{"formula": "2D heterostructure MoTe₂/BiClTe", "xc": "r2SCAN+rVV10 with HSE06 band edges", "barrier height for electrons going from BiClTe to MoTe₂ [eV]": 0.707}
{"formula": "2D heterostructure InOBr/InSe", "xc": "r2SCAN+rVV10 with HSE06 band edges", "barrier height for electrons going from InSe to InOBr [eV]": -0.213}